Calculated properties

AgCuN (space group P-6m2, #187) was studied in PBEsol, where its near-Fermi-level density of states (DOS, window half-width ≈ 0.2 eV) equals 0.401 states/eV per atom, its average Fermi velocity equals 5.261 10⁵ m/s and its total-energy difference E − E_P63/mmc equals -182.1 meV per atom.